Computed values

Within r²SCAN+rVV10, Sc3I7Cl (Cm) is found to have a magnitude of the Sc spin magnetic moment with spin-orbit coupling of 0.22 Bohr magnetons and a total spin magnetic moment with spin-orbit coupling of 1.00 μB per formula unit.